{"compound": "PbLa2Br8", "space_group": "C2/m", "method": "HSE", "calculated band gap [eV]": 3.71}
{"compound": "C24H18Cl2N2PdS2", "space_group": "P-1", "method": "HSE", "calculated band gap [eV]": 1.97}